With PET-OMAD-S (machine-learned potential), we obtain for trigonal Rh2In2Sn [P-3m1] a G_Hill of 48.81 GPa, an E_Hill of 129.5 GPa, a c11 of 187.2 GPa, a c12 of 98.94 GPa, a c13 of 84.52 GPa and a c33 of 207.8 GPa.
With SevenNet-0 (machine-learned potential), we obtain for tetragonal Al3MoRu2 [P4/mmm] (with the lattice vectors of Ti3MoRu2) a G_Hill of 34.71 GPa, an E_Hill of 95.53 GPa, a c11 of 150.4 GPa, a c12 of 109.0 GPa, a c13 of 122.5 GPa and a c33 of 151.1 GPa.
With MACE-MPA-0 (machine-learned potential), we obtain for trigonal Cr5Si [P-3m1] a G_Hill of 90.95 GPa, an E_Hill of 238.3 GPa, a c11 of 321.6 GPa, a c12 of 150.0 GPa, a c13 of 148.0 GPa and a c33 of 347.5 GPa.
With PET-MAD-S 1.6 (machine-learned potential), we obtain for rhombohedral Hf2GaAl3 [R-3m] a G_Hill of 91.51 GPa, an E_Hill of 218.5 GPa, a c11 of 246.0 GPa, a c12 of 61.75 GPa, a c13 of 56.49 GPa and a c33 of 230.3 GPa.
With SevenNet-l3i5 (machine-learned potential), we obtain for cubic YVO3 [Pm-3m] a G_Hill of 16.72 GPa, an E_Hill of 48.47 GPa, a c11 of 166.8 GPa, a c12 of 154.6 GPa, a c44 of 31.98 GPa and a Poisson's ratio (Voigt–Reuss–Hill average) of 0.449.
With PET-OMat-S (machine-learned potential), we obtain for monoclinic Ir4Co4Si3Ge [Pm] a G_Hill of 90.27 GPa, an E_Hill of 239.5 GPa, a Poisson's ratio (Voigt–Reuss–Hill average) of 0.327, an aggregate compressional wave velocity V_P of 5.244 km/s, a polycrystalline transverse sound velocity of 2.660 km/s and a Debye temperature from elastic wave velocities of 381.5 K.
With r²SCAN, we obtain for orthorhombic Hf2NbGeO8 [Cmmm] a G_Hill of 113.9 GPa, an E_Hill of 290.4 GPa, a Poisson's ratio (Voigt–Reuss–Hill average) of 0.274, an aggregate compressional wave velocity V_P of 6.865 km/s, a polycrystalline transverse sound velocity of 3.829 km/s and a Debye temperature from elastic wave velocities of 561.0 K.
With MACE-MPA-0 (machine-learned potential), we obtain for tetragonal Ca4AsSe2Cl [I4/mmm] a G_Hill of 28.53 GPa, an E_Hill of 70.44 GPa, a c11 of 104.4 GPa, a c12 of 22.20 GPa, a c13 of 19.15 GPa and a c33 of 73.62 GPa.